First-principles data

Calculations on Lu₂Mo₂C₃ (lutetium molybdenum carbide) (space group No. 12) (under biaxial strain of -1.5% in the (001) plane) with PBEsol+SOC yield an average DOS within approximately ±0.2 eV of the Fermi level of 0.304 states/eV per atom. With TASK, we obtain for Ba2GeSe2S2 (space group P21/m) a computed minimum direct band gap of 3.016 eV. With DFT (PBEsol), we obtain for the Nb-Cr-Mn-Co compound Nb₂CrMn₃Co₆ (space group No. 12) a cell volume per atom of 12.2 Å^3/atom. Calculations on Ti2Zr2S7Se (space group P3m1) (on the lattice of Hf2Zr2S7Se) with HSE06+D3(BJ) yield an energy at which optical absorption first reaches 10 per micrometre of 1.722 eV, a reflectance at 589 nm of 34.56 %, an index of refraction n for 589 nm light of 3.745, an imaginary part of the refractive index at 589 nm of 0.613, an index of refraction n for 193 nm light of 1.887 and an imaginary part of the refractive index at 193 nm of 1.771. With DFT (PBEsol), we obtain for La₂CrRu₃P₄ (lanthanum chromium ruthenium phosphide) (space group No. 115) (remark: doubtful) an average DOS within approximately ±0.2 eV of the Fermi level of 0.673 states/eV per atom. Calculations on C₁₀H₁₂N₂ (space group No. 14) (at 0.5 gigapascals) with r²SCAN+D3(BJ) yield a conduction-band effective mass of 1.37 m0. Calculations on Hf2ZnAl (space group P4/mmm) with DFT (PBEsol) yield a computed bandgap energy of 0.00 eV. Calculations on AlAsSiS (space group No. 156) ((0001)-plane biaxial strain: +1%, cell clamped out of plane) with rMGGAC yield an energy at which optical absorption first reaches 10 per micrometre of 3.168 eV, a reflectance at 589 nm of 22.34 %, an index of refraction n for 589 nm light of 2.793, an imaginary part of the refractive index at 589 nm of 0.000, an index of refraction n for 193 nm light of 2.162 and an imaginary part of the refractive index at 193 nm of 1.736.